Calculated properties

CoCu2Ba2O2S2 (space group #139)
functional: DFT (r2SCAN)
remark: doubtful: the cells may be in different spin or electronic states, so their differences needn't come from the stated change
magnetic moment: 0.3 μB/atom

RhCs2F4Cl2(100) slab (space group #139), d_slab = 13.8 Å
functional: HSE03
magnetic moment: 0.1 μB/atom

Mn4Co3Ni (space group I4/mmm), (100) surface, 10.0 Å film
functional: DFT (r2SCAN)
magnetic moment: 2.5 μB/atom

CmCl3(10-10) slab (space group #176), d_slab = 6.4 Å
functional: DFT (r2SCAN)
magnetic moment: 1.8 μB/atom

GaRh2Mn(110) slab (space group #225), d_slab = 10.6 Å
functional: DFT (PBEsol)
magnetic moment: 1.0 μB/atom

Ruddlesden-Popper Fe2Sr3O6(101) slab, d_slab = 11.2 Å
functional: HSEsol
remark: not the ground state
magnetic moment: 0.9 μB/atom

Co2Ir3Ru2(100) slab (space group #12), d_slab = 13.0 Å
functional: vdW-DF2
magnetic moment: 0.4 μB/atom

Ni4Co2Fe6Mn3 (space group #2)
functional: DFT (r2SCAN)
magnetic moment: 2.2 μB/atom

SmKF4(001) slab (space group #62), d_slab = 7.7 Å
functional: r2SCAN+SOC
magnetic moment: 0.8 μB/atom

VLuO3 perovskite(100) slab, d_slab = 5.5 Å
functional: hybrid DFT (HSE06)
magnetic moment: 0.4 μB/atom

PdCo4(10-10) slab (space group #164), d_slab = 8.8 Å
functional: DFT (PBEsol)
magnetic moment: 1.5 μB/atom

V2CuF12 (space group #2), atomically thin sheet, layer count 1
functional: BEEF-vdW
magnetic moment: 0.1 μB/atom

MgFeF4 (space group C2/c), (001) surface, 5.3 Å film
functional: r2SCAN+rVV10
magnetic moment: 0.7 μB/atom

VHf2S4Se2 (space group #12), atomically thin sheet, N = 2 layers
functional: r2SCAN+D3(BJ)
magnetic moment: 0.1 μB/atom

CoY6Br10(001) slab (space group #2), d_slab = 8.4 Å
functional: HISS
magnetic moment: 0.1 μB/atom

Pd6MnV2(001) slab (space group #12), d_slab = 7.7 Å
functional: DFT (PBEsol)
remark: doubtful
magnetic moment: 0.2 μB/atom

CoRh (space group #164)
functional: SOGGA
magnetic moment: 0.9 μB/atom

double perovskite CoFeLa2O6(11-20) slab (space group #148), d_slab = 5.4 Å
functional: r2SCAN+rVV10
magnetic moment: 0.7 μB/atom

AlPtFeHf (space group #216)
functional: DFT (r2SCAN)
magnetic moment: 0.3 μB/atom

MnRbFrF6(110) slab (space group #216), d_slab = 9.4 Å
functional: hybrid DFT (HSE06)
magnetic moment: 0.3 μB/atom

Pt5V4Ti(110) slab (space group #123), d_slab = 5.7 Å
functional: DFT (PBEsol)
magnetic moment: 0.1 μB/atom

Ho2SbO2 (space group I4/mmm)
functional: DFT (r2SCAN)
magnetic moment: 1.6 μB/atom

Co3NiCu6 (space group C2)
functional: DFT (r2SCAN)
magnetic moment: 0.6 μB/atom

PdPt4Fe5(110) slab (space group #10), d_slab = 9.2 Å
functional: hybrid DFT (HSE06)
magnetic moment: 1.9 μB/atom